| formula | space group | functional | ΔE_mix vs. R-3m HfTi3C2N2 and R-3m HfZr3C2N2 [meV/atom] |
|---|---|---|---|
| HfZr2TiC2N2 | C2/m | RPA@r2SCAN | 26.95 |